Relaxed structures from a DFT study of these cases:
- an O vacancy with added S near the interface of monoclinic HfO2(001) on amorphous SiO2
- an O vacancy near the interface of monoclinic HfO2(001) on amorphous SiO2

They can include metastable forms and reference structures, such as a clean host or a free molecule. Learned potentials proposed many of the starting structures, and made any amorphous part.

A periodic cell (Hf50O177SSi39, charge +3, net moment 1 μB), relaxed in HSE06:
267
Lattice="11.4649 0 0 0.1224 11.5557 0 0 0 26.6217" pbc="T T T"
O 0.555 4.053 0.038
O 1.165 6.705 0.048
O 10.536 1.791 0.123
O 2.988 8.563 0.122
O 8.022 8.793 0.074
O 3.497 11.309 0.062
O 6.29 4.112 0.315
O 2.856 2.282 0.541
O 9.704 5.296 0.472
O 0.702 9.279 0.49
O 7.528 0.256 0.593
Hf 5.772 11.393 0.634
O 5.519 7.018 0.681
Hf 10.088 8.989 0.958
Hf 0.846 2.208 1.204
Hf 3.68 6.821 1.161
Hf 7.878 4.46 1.257
Hf 9.193 0.75 1.401
Hf 4.837 3.167 1.37
Hf 2.499 10.11 1.543
Hf 0.168 5.523 1.579
Hf 6.911 7.976 1.633
O 1.275 0.293 1.771
O 8.427 2.664 1.85
O 3.819 4.908 1.827
O 5.963 9.725 1.886
O 10.761 7.329 2.001
O 5.565 1.448 2.355
O 7.83 6.169 2.441
O 10.222 10.669 2.412
O 0.999 3.777 2.528
O 3.39 8.37 2.589
O 10.922 1.732 2.746
O 1.818 6.28 2.719
O 8.71 8.645 2.703
O 6.425 4.005 2.84
O 3.953 10.958 2.773
O 3.636 2.848 3.222
O 10.379 5.08 3.177
O 8.211 0.526 3.267
O 1.342 9.731 3.256
O 5.931 7.554 3.425
Hf 0.44 11.552 3.648
Hf 7.266 2.281 3.684
Hf 2.739 4.611 3.67
Hf 9.594 6.966 3.696
Hf 4.965 9.366 3.737
Hf 4.08 1.06 4.013
Hf 10.962 3.335 4.149
Hf 1.853 7.935 4.12
Hf 8.785 10.294 4.09
Hf 6.421 5.688 4.152
O 2.044 0.797 4.401
O 4.425 5.394 4.486
O 6.778 9.998 4.485
O 8.971 2.986 4.564
O 11.327 7.541 4.573
O 5.968 1.332 5.04
O 1.405 3.647 5.083
O 8.315 5.948 5.091
O 3.74 8.274 5.144
O 10.654 10.559 5.051
O 11.263 1.48 5.341
O 4.5 10.739 5.341
O 6.73 3.808 5.398
O 2.166 6.098 5.364
O 9.071 8.404 5.375
O 3.713 2.074 5.896
O 10.603 4.46 5.896
O 1.472 8.993 5.901
O 8.4 11.37 5.899
O 6.059 6.665 6.009
Hf 1.715 1.765 6.252
Hf 8.608 4.085 6.34
Hf 4.036 6.414 6.33
Hf 10.967 8.665 6.336
Hf 6.41 10.998 6.277
Hf 10.017 0.443 6.717
Hf 5.436 2.791 6.695
Hf 0.873 5.105 6.736
Hf 3.214 9.691 6.716
Hf 7.791 7.393 6.765
O 2.237 11.471 7.018
O 4.496 4.588 7.11
O 6.871 9.193 7.138
O 9.201 2.325 7.262
O 11.467 6.916 7.265
O 10.997 10.317 7.635
O 6.369 1.103 7.671
O 1.757 3.408 7.684
O 8.671 5.716 7.729
O 4.102 8.014 7.75
O 4.919 10.574 7.92
O 0.227 1.327 7.951
O 7.162 3.654 7.998
O 2.553 5.978 8.001
O 9.47 8.222 8.075
O 8.901 0.096 8.515
O 4.427 2.499 8.53
O 11.211 4.729 8.535
O 2.108 9.35 8.505
O 6.755 7.094 8.646
Hf 8.044 1.909 8.926
Hf 3.484 4.297 8.913
Hf 5.763 8.862 8.931
Hf 1.228 11.167 8.855
Hf 10.378 6.562 9.051
Hf 4.892 0.656 9.239
Hf 0.327 2.955 9.303
Hf 7.254 5.275 9.372
Hf 2.594 7.599 9.427
Hf 9.423 9.848 9.384
O 2.891 0.346 9.585
O 5.245 4.995 9.816
O 7.445 9.555 9.822
O 0.611 7.161 10.033
O 9.777 2.163 10.199
O 2.154 3.285 10.226
O 11.258 10.39 10.184
O 6.741 0.929 10.293
O 9.112 5.452 10.303
O 4.492 7.845 10.366
O 0.708 1.141 10.507
O 7.516 3.416 10.543
O 2.975 5.69 10.563
O 5.185 10.325 10.55
O 9.836 8.091 10.864
O 4.525 1.682 11.039
O 11.377 4.069 11.077
O 2.138 8.909 11.091
O 8.969 11.025 11.158
Hf 2.579 1.368 11.373
Hf 10.525 0.401 11.489
Hf 4.885 6.05 11.534
O 6.878 6.29 11.491
Hf 9.381 3.812 11.574
Hf 7.053 10.534 11.663
Hf 6.306 2.309 11.823
Hf 0.27 8.317 11.789
Hf 1.657 4.703 11.916
Hf 3.83 9.633 11.915
O 2.748 11.236 12.297
O 5.256 4.032 12.421
O 1.6 6.831 12.523
Hf 8.457 7.199 12.532
O 7.544 8.923 12.55
O 11.331 10.428 12.65
O 2.707 3.034 12.734
O 7.18 0.649 12.994
O 8.037 2.892 12.988
O 9.394 5.163 13.047
O 4.04 7.814 12.961
O 5.248 10.722 13.131
O 3.482 5.39 13.168
S 10.883 2.241 13.305
O 10.6 7.227 13.295
O 4.987 1.92 13.549
Si 4.119 3.448 13.488
O 0.508 4.816 13.529
O 9.726 0.955 13.555
Si 2.864 6.855 13.551
Si 8.206 1.553 13.888
Si 10.679 5.67 13.945
O 1.199 9.032 14.031
Si 4.888 0.371 14.207
Si 0.209 10.354 14.216
O 7.99 6.967 14.441
O 3.402 0.382 14.788
O 3.961 3.732 15.027
O 10.347 10.004 15.03
O 1.042 11.448 15.044
O 2.487 7.118 15.098
O 7.924 1.742 15.446
O 5.85 0.304 15.487
O 10.536 5.404 15.526
Si 1.761 8.503 15.506
Si 2.488 11.258 15.79
O 2.781 9.662 15.949
Si 8.032 7.166 16.036
Si 6.615 1.405 16.399
O 9.175 8.239 16.447
O 0.452 8.476 16.424
Si 10.432 9.194 16.443
Si 4.367 3.607 16.579
O 6.614 7.663 16.581
O 5.741 2.74 16.651
O 8.467 5.855 16.904
O 4.521 5.125 17.066
Si 10.018 5.432 17.08
O 2.451 0.351 17.227
O 3.146 2.895 17.343
O 4.28 7.74 17.595
O 10.389 10.223 17.652
O 7.004 0.738 17.796
O 11.002 6.497 17.817
Si 5.802 8.304 17.812
O 6.106 9.887 17.818
O 2.202 6.094 17.956
Si 3.808 6.231 18.012
O 10.095 4.143 18.083
Si 2.651 1.624 18.2
Si 6.877 10.984 18.74
Si 0.829 6.331 18.788
O 1.212 1.871 18.851
Si 9.954 10.538 19.177
O 3.802 1.314 19.265
O 6.246 7.803 19.29
O 8.339 10.543 19.278
O 10.521 0.383 19.549
O 4.39 5.938 19.489
O 1.051 7.676 19.622
Si 10.554 4.217 19.674
O 0.471 5.072 19.735
Si 0.163 1.455 20.014
O 5.899 11.29 19.983
O 10.571 9.395 20.14
Si 5.72 6.559 20.167
O 10.799 2.785 20.346
O 6.932 5.51 20.259
Si 4.63 0.735 20.52
O 1.687 10.065 20.46
O 9.433 4.924 20.592
Si 0.58 8.873 20.561
O 5.431 1.931 21.238
O 1.024 0.923 21.283
Si 8.031 5.042 21.345
O 3.541 0.005 21.487
Si 2.089 11.187 21.573
O 5.259 6.953 21.674
O 7.482 3.613 21.932
O 4.957 4.322 22.108
O 0.536 8.382 22.102
Si 5.981 3.066 22.219
O 8.155 6.17 22.53
Si 4.921 5.807 22.754
O 1.695 10.561 23.03
Si 0.775 9.271 23.417
O 3.5 6.003 23.461
O 5.928 2.44 23.729
O 6.005 5.847 23.948
Si 7.417 6.596 23.913
O 10.818 9.689 24.035
O 7.171 8.161 24.204
O 10.219 0.609 24.326
O 1.736 4.402 24.331
O 11.122 2.944 24.434
O 8.33 10.4 24.504
O 3.514 1.484 24.587
O 1.49 8.393 24.567
Si 3.131 5.064 24.707
O 10.826 5.511 24.715
Si 9.862 10.701 24.814
Si 4.823 2.431 24.875
Si 0.321 4.275 25.038
O 4.214 3.927 25.098
Si 11.108 1.564 25.216
O 8.265 6.032 25.177
Si 7.333 9.375 25.262
O 1.167 1.115 25.711
Si 9.768 6.205 25.711
O 6.005 10.146 25.722
Si 2.808 1.1 25.986
O 3.028 6 26.035
O 10.248 7.692 26.018
Si 1.509 8.238 26.144
O 5.284 1.801 26.32
O 10.033 10.723 26.439

A periodic cell (Hf50O178Si39), relaxed in r2SCAN:
267
Lattice="11.4649 0 0 0.1224 11.5557 0 0 0 26.6217" pbc="T T T"
O 10.524 1.833 0.113
O 0.535 4.08 0.066
O 2.932 8.636 0.119
O 7.975 8.818 0.088
O 3.487 11.331 0.078
O 1.201 6.737 0.228
O 6.243 4.16 0.288
O 2.838 2.312 0.497
O 9.675 5.339 0.484
O 0.641 9.33 0.535
O 7.509 0.259 0.609
Hf 5.739 11.413 0.658
O 5.491 7.024 0.782
Hf 3.582 6.786 1.02
Hf 10.043 9.028 0.981
Hf 0.828 2.25 1.216
Hf 7.833 4.507 1.247
Hf 4.801 3.196 1.348
Hf 9.175 0.791 1.405
Hf 0.178 5.596 1.582
Hf 2.474 10.122 1.558
Hf 6.875 8.004 1.672
O 1.257 0.336 1.77
O 8.379 2.701 1.804
O 3.701 4.892 1.767
O 5.921 9.755 1.885
O 10.691 7.375 2.002
O 5.542 1.47 2.329
O 10.199 10.707 2.41
O 0.985 3.797 2.537
O 7.812 6.194 2.457
O 3.364 8.393 2.591
O 10.879 1.769 2.733
O 8.674 8.696 2.726
O 6.37 4.047 2.818
O 1.774 6.303 2.789
O 3.928 11 2.776
O 3.628 2.875 3.223
O 10.377 5.141 3.206
O 8.203 0.58 3.283
O 1.321 9.774 3.281
O 5.96 7.62 3.501
Hf 0.294 0.04 3.656
Hf 7.229 2.331 3.678
Hf 2.716 4.645 3.683
Hf 9.573 7.009 3.717
Hf 4.922 9.395 3.751
Hf 4.057 1.089 4.022
Hf 10.941 3.385 4.137
Hf 1.856 7.968 4.133
Hf 8.756 10.332 4.104
Hf 6.404 5.726 4.163
O 2.021 0.833 4.401
O 8.933 3.077 4.487
O 4.408 5.437 4.466
O 6.742 10.064 4.465
O 11.31 7.597 4.565
O 5.952 1.363 5.025
O 1.396 3.683 5.081
O 8.301 5.98 5.103
O 10.639 10.597 5.054
O 3.737 8.304 5.165
O 11.236 1.521 5.327
O 6.691 3.838 5.385
O 2.161 6.14 5.381
O 9.045 8.438 5.392
O 4.465 10.777 5.352
O 3.69 2.093 5.908
O 10.579 4.467 5.893
O 1.46 9.019 5.926
O 8.376 11.349 5.926
O 6.049 6.659 6.045
Hf 1.681 1.787 6.277
Hf 8.575 4.114 6.33
Hf 6.38 11.014 6.293
Hf 4.021 6.437 6.357
Hf 10.948 8.685 6.356
Hf 9.998 0.473 6.712
Hf 5.413 2.809 6.704
Hf 0.858 5.131 6.728
Hf 3.194 9.723 6.749
Hf 7.788 7.403 6.795
O 2.208 11.496 7.023
O 9.06 2.291 7.096
O 4.463 4.6 7.109
O 6.84 9.198 7.125
O 11.443 6.94 7.232
O 6.329 1.114 7.649
O 1.756 3.436 7.681
O 8.666 5.719 7.74
O 10.988 10.341 7.659
O 4.103 8.026 7.766
O 0.202 1.369 7.931
O 4.907 10.585 7.938
O 7.129 3.689 8
O 2.537 6.002 8.007
O 9.463 8.244 8.096
O 8.936 0.154 8.532
O 4.415 2.521 8.55
O 11.2 4.772 8.463
O 2.12 9.386 8.532
O 6.756 7.111 8.675
Hf 8.04 1.972 8.909
Hf 3.45 4.309 8.934
Hf 1.171 11.19 8.901
Hf 5.777 8.882 8.957
Hf 10.367 6.56 9.082
Hf 4.897 0.679 9.257
Hf 0.282 3.019 9.31
Hf 7.256 5.283 9.42
Hf 2.605 7.622 9.434
Hf 9.483 9.902 9.398
O 2.884 0.356 9.565
O 9.772 2.568 9.769
O 5.223 4.997 9.823
O 7.478 9.589 9.8
O 0.611 7.238 9.975
O 2.138 3.267 10.25
O 11.324 10.224 10.235
O 6.759 0.954 10.275
O 9.059 5.577 10.358
O 4.512 7.851 10.382
O 0.645 1.076 10.501
O 7.502 3.433 10.593
O 2.947 5.696 10.572
O 5.209 10.338 10.565
O 11.397 4.42 10.949
O 9.815 8.098 10.886
O 4.529 1.655 11.071
O 2.173 8.895 11.107
O 9 11.114 11.138
Hf 2.553 1.363 11.34
O 6.836 6.29 11.515
Hf 9.474 3.722 11.605
Hf 4.86 6.031 11.551
Hf 0.269 8.352 11.74
Hf 7.092 10.529 11.665
Hf 10.526 0.412 11.781
Hf 6.357 2.286 11.868
Hf 1.615 4.697 11.943
Hf 3.851 9.628 11.924
O 10.661 2.323 12.242
O 2.753 11.238 12.296
Hf 8.51 7.146 12.44
O 5.256 3.996 12.45
O 1.599 6.842 12.534
O 7.594 8.896 12.51
O 2.688 2.993 12.742
O 11.424 10.344 12.704
O 7.113 0.601 13.01
O 8.121 2.757 13.004
O 4.046 7.816 12.982
O 9.407 5.13 13.068
O 3.493 5.387 13.186
O 5.234 10.649 13.177
O 10.621 7.219 13.274
Si 4.102 3.385 13.482
O 4.971 1.878 13.581
O 0.527 4.807 13.59
Si 2.864 6.849 13.556
O 9.649 0.529 13.683
Si 8.325 1.373 13.884
Si 10.689 5.668 13.943
O 1.262 9.017 14.133
Si 4.882 0.327 14.214
Si 0.21 10.302 14.288
O 8.073 6.967 14.415
O 3.384 0.319 14.797
O 3.902 3.669 15.028
O 2.545 7.081 15.135
O 10.379 9.833 15.09
O 1.019 11.409 15.141
O 7.916 1.679 15.432
O 5.807 0.255 15.53
O 10.559 5.45 15.554
Si 1.809 8.452 15.576
Si 2.493 11.219 15.833
Si 8.063 7.112 16.003
O 2.791 9.631 16.078
Si 6.623 1.373 16.372
O 6.616 7.601 16.506
O 0.504 8.345 16.51
Si 10.481 9.063 16.506
O 5.743 2.716 16.644
Si 4.372 3.583 16.556
O 9.181 8.159 16.567
O 8.451 5.785 16.898
O 4.531 5.121 16.999
Si 10.015 5.402 17.091
O 2.497 0.354 17.257
O 3.167 2.918 17.402
O 4.309 7.723 17.599
O 10.471 10.127 17.7
O 6.997 0.724 17.801
Si 5.852 8.252 17.756
O 6.17 9.832 17.776
O 10.973 6.455 17.896
O 2.222 6.094 17.967
Si 3.835 6.204 17.978
O 10.109 4.101 18.097
Si 2.691 1.621 18.227
Si 6.904 10.946 18.708
Si 0.845 6.297 18.806
O 1.253 1.854 18.898
O 6.342 7.719 19.214
Si 9.989 10.489 19.194
O 3.845 1.308 19.295
O 8.371 10.522 19.265
O 4.462 5.866 19.434
O 10.564 0.336 19.561
Si 10.597 4.175 19.68
O 0.539 4.997 19.727
O 1.05 7.626 19.677
Si 0.196 1.414 20.042
O 5.898 11.19 19.953
Si 5.809 6.479 20.095
O 7.02 5.426 20.214
O 10.575 9.364 20.204
O 10.814 2.739 20.366
Si 4.679 0.676 20.519
O 1.706 10.02 20.494
O 9.517 4.916 20.628
Si 0.588 8.833 20.612
O 5.553 1.836 21.217
O 1.048 0.876 21.321
Si 8.092 5.006 21.354
O 3.7 11.523 21.497
O 5.352 6.898 21.594
Si 2.123 11.14 21.611
O 7.583 3.556 21.94
O 5.08 4.254 22.013
Si 6.076 2.99 22.204
O 0.543 8.353 22.155
O 8.156 6.158 22.521
Si 4.965 5.742 22.656
O 1.748 10.506 23.068
O 3.492 5.886 23.232
Si 0.767 9.253 23.475
O 5.978 2.348 23.701
O 5.993 5.831 23.901
Si 7.402 6.596 23.909
O 10.807 9.768 24.004
O 7.148 8.163 24.206
O 10.169 0.674 24.327
O 11.179 2.996 24.431
O 1.776 4.509 24.413
O 8.313 10.405 24.498
O 3.525 1.419 24.564
Si 3.24 5.117 24.64
O 1.385 8.344 24.643
O 10.831 5.556 24.744
Si 4.836 2.38 24.83
Si 9.838 10.749 24.818
O 4.244 3.87 24.926
Si 0.354 4.337 25.073
Si 11.103 1.609 25.209
O 8.253 6.029 25.165
Si 7.305 9.389 25.273
O 1.151 1.099 25.672
Si 9.752 6.248 25.729
O 5.979 10.181 25.706
O 3.448 6.128 25.82
Si 2.787 1.1 25.971
O 10.192 7.756 25.998
Si 1.427 8.216 26.238
O 5.29 1.812 26.3
O 10.008 10.77 26.435
